Computed values

Compound; Case; Functional; Remark; Binding energy of H (positive for bound) referenced to the H interstitial 7.0 Å deep in 4H-SiC, E_F at the valence-band maximum of 4H-SiC [eV]; ΔE_b (positive if bound) with respect to H_i 7.0 Å deep in the 4H-SiC, E_F at midgap(4H-SiC) [eV]
B_C–H complex near the interface between SiO₂ and the polar faces of 4H-SiC; 6.4 Å from the SiO₂/4H-SiC(0001) Si-face interface (interface 1), on the 4H-SiC side; HSE06; "one site in one model; not checked against measurements"; 0.98; 1.62